Simulation summary

Task: estimate the r2SCAN+rVV10 with HSE06 band edges result for P21/c LaVO4(010) on P-4m2 Si3Ge(210) [diamond structure (310)].
Answer: valence offset (film less substrate) -4.41 eV and conduction offset (film less substrate) -0.114 eV